Simulation summary

Cu1 Ga1 O3 S1 Sr2 [P4/nmm, tetragonal]; DFT (r2SCAN); modulus of rigidity 59 GPa; elastic modulus 148 GPa
Ti5Si2C3 MAX phase; DFT (r2SCAN); modulus of rigidity 142 GPa; elastic modulus 340 GPa
Hg4 In5 Te1 [R-3m, rhombohedral]; r2SCAN+rVV10; modulus of rigidity 11 GPa; elastic modulus 29 GPa
Er1 Fe6 Ge2 Sn4 [P6/mmm, hexagonal]; DFT (r2SCAN); modulus of rigidity 67 GPa; elastic modulus 167 GPa
HfW [Pm-3m]; DFT (r2SCAN); modulus of rigidity 53 GPa; elastic modulus 146 GPa
As2 Se1 [P-3m1, trigonal]; r2SCAN+D4; modulus of rigidity 23 GPa; elastic modulus 58 GPa
C1 N1 Zr4 [Imma, orthorhombic]; DFT (r2SCAN); modulus of rigidity 54 GPa; elastic modulus 143 GPa
K2 O6 Si2 Zn1 [C222_1, orthorhombic]; r2SCAN+rVV10; modulus of rigidity 33 GPa; elastic modulus 85 GPa
1T-ZrTe2 [P-3m1]; r2SCAN+rVV10; modulus of rigidity 20 GPa; elastic modulus 49 GPa
Ca2LaFe2GaO8 [Pm]; DFT (r2SCAN); modulus of rigidity 67 GPa; elastic modulus 176 GPa
pyrochlore La2Hf2O7 [Fd-3m, cubic]; DFT (LDA); modulus of rigidity 97 GPa; elastic modulus 248 GPa
Ag1 Ca1 O4 V1 [Pnma, orthorhombic]; DFT (r2SCAN); modulus of rigidity 33 GPa; elastic modulus 84 GPa
CdZn4Te5 [I-4]; DFT (r2SCAN); modulus of rigidity 22 GPa; elastic modulus 58 GPa
O1 Pd1 Ti2 Zr1 [I4/mcm, tetragonal]; DFT (r2SCAN); modulus of rigidity 63 GPa; elastic modulus 169 GPa
Bi1 Li2 Ni3 O8 [R-3, rhombohedral]; r2SCAN+U; modulus of rigidity 60 GPa; elastic modulus 152 GPa
Cu2 O2 S2 Sr2 Zn1 [I4/mmm, tetragonal]; DFT (PBEsol); modulus of rigidity 49 GPa; elastic modulus 124 GPa